Computed values

Task: estimate the HSE06 result for the Inᵢ defect in InP (indium monophosphide) (ground-state configuration in each charge state).
Answer: principal value of the isotropic elastic dipole tensor, P, for q = +1 and E_F = E_VBM (positive = expansive) 13.8 eV